DFT results

Pd7Ni (Fm-3m), Pt substituting for Ni, 1 in 4 by LDA => density of states within about 0.4 eV of the Fermi energy 1.719 states/eV per atom, spin polarization around the Fermi energy -16.53 %, largest atomic spin magnetic moment 0.847 Bohr magnetons
Nb4SnSe8(0 0 1) surface (F-43m), 10.5 Å thick layer by r2SCAN => computed band gap 0.17 eV
Ca4MgSe5 (R-3m), neutral O(i) defect, supercell size: 30 atoms, reference: pure elements by LDA (remark: doubtful: it includes the strain energy of another functional's geometry) => ΔEf -1.89 eV
Sr5Pb3F (Fmmm), O(F) defect, 1 out of 4 by r2SCAN+rVV10 => density of states within about 0.4 eV of the Fermi energy 0.584 states/eV per atom
InZnVF6(11-20) surface (P312), 10.7 Å thick layer by HISS => magnetic moment 0.22 μB per atom
h-W2N3 by LDA => density of states within about 0.2 eV of the Fermi energy 0.424 states/eV per atom
AuSn2Sb (R3m) by r2SCAN (remark: doubtful) => density of states within about 0.4 eV of the Fermi energy 0.495 states/eV per atom
TaMoSi2C4 (P3m1) by r2SCAN => unit cell dimension a 3.148 Å, unit cell dimension c 11.03 Å
BaNb4O6 (Cmmm), Cl(O) defect (4-fold site), 1 out of 18 by PBEsol => density of states within about 0.4 eV of the Fermi energy 0.320 states/eV per atom
Ba3Ti2InO9 (P-3m1), neutral Ti interstitial, 30-atom cell, from the pure elements by PBEsol => ΔEf -2.86 eV
Sr2Bi2O5 (Pnma), Ti(Bi) defect (site 2 of 2), 1 out of 8 by HSE06 => computed E_LUMO − E_HOMO 1.651 eV, total magnetization of the cell 1 Bohr magnetons, largest atomic spin magnetic moment 0.404 Bohr magnetons
FrLuS2(11-20) surface (P63/mmc), 4.0 Å thick layer by r2SCAN => electron affinity (EA) 1.80 eV
La2Pd2Pt2AgGa3 (I212121) by optB88-vdW (remark: doubtful: it includes the strain energy of another functional's geometry) => alloy formation enthalpy from the P-4m2 parent compounds La2Pd4AgGa3 and La2Pt4AgGa3 -6.844 meV/atom
ScHf2Si2 (P4/mbm) by r2SCAN => density of states within about 0.4 eV of the Fermi energy 0.749 states/eV per atom
Ba2GaSn6(1 1 0) surface (Fm-3m), 10.8 Å thick layer by HSE06 (remark: doubtful: it includes the strain energy of another functional's geometry) => surface energy γ 0.38 J m-2
Pd4GeSi3 (Pm), Ni(Si) defect (site 3 of 3), 1 out of 12 by PBEsol (remark: doubtful: the average over energy may be far from the value at the Fermi level itself, and can even change the other way) => density of states within about 0.4 eV of the Fermi energy 0.282 states/eV per atom